Simulation summary

[vdW-DF2] SrAu6Si (space group R-3m): near-Fermi-level density of states (DOS, window half-width ≈ 0.2 eV) = 0.329 states/eV per atom